First-principles data

phosphosilicate glass (PSG) with P:Si = 1:8 (Si32P4O74 model), reaction P=O + NH3 → P(NH2)-OH of one molecule with one P=O bond, at one representative 1.46 Å bond, attacked P with P–O bond lengths of 1.46, 1.55, 1.57 and 1.58 Å, double-bonded O bound to 1 P by PBE0-D3(BJ) on r2SCAN+rVV10 geometries (remark: the glass is a bond-switching model) => theoretical HOMO–LUMO gap at Γ of the initial molecule-free cell 7.32 eV, theoretical reactant-state energy gap of the cell at the Gamma point (molecule alongside) 7.37 eV, theoretical band gap E_g at Γ for the transition structure 6.72 eV, theoretical product-state energy gap of the cell at the Gamma point 7.15 eV
a-SiO2, reaction Si-O + CH3OH → Si-OCH3 + H-O of one molecule with one Si-O bond, single typical site: bond length 1.62 Å, Si under attack with 4 O neighbors, departing O with 2 Si neighbors and a bond angle of 142° by PBE0-D3(BJ) on r2SCAN+rVV10 geometries (remark: a learned potential made the glass) => theoretical HOMO–LUMO gap at Γ of the initial molecule-free cell 8.30 eV, theoretical reactant-state energy gap of the cell at the Gamma point (molecule alongside) 6.88 eV, theoretical band gap E_g at Γ for the transition structure 8.01 eV, theoretical product-state energy gap of the cell at the Gamma point 7.68 eV
amorphous Si2N2O, reaction Si-O + HCl → Si-Cl + H-O of one molecule with one Si-O bond, at one 1.63 Å bond picked for a low transition state, with the attacked Si bonded to 3 O and 1 N, and the leaving O to 2 Si at an angle of 122° to the bond by PBE0-D3(BJ) on r2SCAN+rVV10 geometries (remark: a learned potential made the glass; the attacked bond doesn't fully break) => theoretical band gap E_g at Γ for the transition structure 5.88 eV, theoretical product-state energy gap of the cell at the Gamma point 5.90 eV
silicon-rich amorphous SiN:H containing 13 at.% hydrogen (modeled as Si52N56H16), reaction Si-N + H2O → Si-OH + H-N of one molecule with one Si-N bond, attack on Si bonded to 4 N, cleaving one typical 1.71 Å bond to N that links 3 Si, at 105° and 117° to that bond by r2SCAN+rVV10 (remark: the glass is a bond-switching model; the attacked bond doesn't fully break) => theoretical band gap E_g at Γ for the transition structure 2.45 eV, theoretical product-state energy gap of the cell at the Gamma point 2.52 eV
amorphous HfO2, reaction Hf-O + H2 → Hf-H + H-O of one molecule with one Hf-O bond, at one 2 Å bond picked as typical, with the attacked Hf bonded to 5 O, and the leaving O to 4 Hf at angles of 102°, 108° and 123° to the bond by PBE0-D3(BJ) on r2SCAN+rVV10 geometries (remark: a learned potential made the glass; the attacked bond doesn't fully break) => theoretical product-state energy gap of the cell at the Gamma point 5.86 eV
OSG network (SiCOH) of composition Si32C16O48H32 whose bridging units are 25% CH2, reaction Si-O + NH3 → Si-NH2 + H-O of one molecule with one Si-O bond, single typical site: bond length 1.62 Å, Si under attack with 4 O neighbors, departing O with 2 Si neighbors and a bond angle of 144° by PBE0-D3(BJ) on r2SCAN+rVV10 geometries (remark: the glass is a bond-switching model) => theoretical HOMO–LUMO gap at Γ of the initial molecule-free cell 7.01 eV, theoretical reactant-state energy gap of the cell at the Gamma point (molecule alongside) 6.80 eV, theoretical band gap E_g at Γ for the transition structure 6.95 eV, theoretical product-state energy gap of the cell at the Gamma point 6.83 eV
a-SiC:H with 42 at.% H (modeled as Si40C44H60), reaction Si-H + H2 → Si-H + H2 of one molecule with one Si-H bond, at one 1.47 Å Si–H bond selected for a low transition-state energy, attacked Si coordinated by 1 H and 3 C, leaving H by 1 Si by PBE0-D3(BJ) on r2SCAN+rVV10 geometries (remark: the glass is a bond-switching model) => theoretical HOMO–LUMO gap at Γ of the initial molecule-free cell 4.47 eV, theoretical reactant-state energy gap of the cell at the Gamma point (molecule alongside) 4.47 eV, theoretical band gap E_g at Γ for the transition structure 4.44 eV, theoretical product-state energy gap of the cell at the Gamma point 4.47 eV
carbon-doped oxide (SiCOH) with two CH3 for every three Si (amorphous Si27C18O45H54 model), reaction Si-O + H2S → Si-SH + H-O of one molecule with one Si-O bond, single typical site: bond length 1.63 Å, Si under attack with 3 O and 1 C neighbors, departing O with 2 Si neighbors and a bond angle of 148° by PBE0-D3(BJ) on r2SCAN+rVV10 geometries (remark: the glass is a bond-switching model) => theoretical HOMO–LUMO gap at Γ of the initial molecule-free cell 7.88 eV, theoretical reactant-state energy gap of the cell at the Gamma point (molecule alongside) 6.71 eV, theoretical band gap E_g at Γ for the transition structure 6.26 eV, theoretical product-state energy gap of the cell at the Gamma point 6.61 eV
hydrogenated amorphous silicon carbon nitride (SiCN:H) with 39 at.% H (model composition Si36N22C28H54), reaction Si-CH3 + CH3OH → Si-OCH3 + CH4 of one molecule with one Si-CH3 bond, single representative site, Si-C length 1.87 Å, attacked Si coordination 1 H + 3 C, leaving C coordination 3 H + 1 Si, angles at C of 105, 113 and 114 deg to the bond by PBE0-D3(BJ) on r2SCAN+rVV10 geometries (remark: the glass is a bond-switching model) => theoretical HOMO–LUMO gap at Γ of the initial molecule-free cell 5.46 eV, theoretical reactant-state energy gap of the cell at the Gamma point (molecule alongside) 5.50 eV, theoretical band gap E_g at Γ for the transition structure 5.46 eV, theoretical product-state energy gap of the cell at the Gamma point 5.46 eV
BPSG oxide with atomic ratios B/Si = 3/14 and P/Si = 2/14 (simulation cell Si28B6P4O75), reaction B-O + HCl → B-Cl + H-O of one molecule with one B-O bond, single reaction site chosen for low E_product, 1.35 Å bond, first shell of attacked B: 3 O, of leaving O: 1 B and 1 Si, θ(B–O–Si) = 134° by r2SCAN+rVV10 (remark: the glass is a bond-switching model) => theoretical HOMO–LUMO gap at Γ of the initial molecule-free cell 5.71 eV, theoretical reactant-state energy gap of the cell at the Gamma point (molecule alongside) 5.76 eV
a-SiN:H with 20 at.% H (Si44N62H26 model), reaction Si-H + H2 → Si-H + H2 of one molecule with one Si-H bond, one representative bond, length 1.47 Å, reacting Si center with 1 H and 3 N neighbors, departing H with 1 Si by PBE0-D3(BJ) on r2SCAN+rVV10 geometries (remark: the glass is a bond-switching model) => theoretical HOMO–LUMO gap at Γ of the initial molecule-free cell 6.01 eV, theoretical reactant-state energy gap of the cell at the Gamma point (molecule alongside) 6.06 eV, theoretical band gap E_g at Γ for the transition structure 5.58 eV, theoretical product-state energy gap of the cell at the Gamma point 6.01 eV
amorphous SiO_x network with stoichiometry x = 1.5 (represented by Si44O66), reaction Si-O + HF → Si-F + H-O of one molecule with one Si-O bond, for a representative 1.63 Å Si–O bond, attacked Si coordinated by 3 O and 1 Si, leaving O by 2 Si, Si–O–Si angle 137° by PBE0-D3(BJ) on r2SCAN+rVV10 geometries (remark: the glass is a bond-switching model) => theoretical HOMO–LUMO gap at Γ of the initial molecule-free cell 4.65 eV, theoretical reactant-state energy gap of the cell at the Gamma point (molecule alongside) 4.77 eV, theoretical band gap E_g at Γ for the transition structure 4.53 eV, theoretical product-state energy gap of the cell at the Gamma point 4.58 eV